Task: estimate the HSE06 result for C on B's site next to a vacancy of B in BN [F-43m] (charge 0, spin 1, about Cs symmetry, nucleus: B with 4 N at 1.52 to 1.59 Å, 1.52 Å from the atom with the most spin, mean of 2 alike).
Answer: nuclear quadrupole coupling constant of ¹¹B -0.44 MHz, quadrupole asymmetry parameter 0.78, N↑ − N↓ in the atom's Voronoi cell -0.003 electrons, integrated s spin density inside the atomic PAW sphere -0.003 electrons and N$_p$↑ − N$_p$↓ in the atom's PAW sphere -0.009 electrons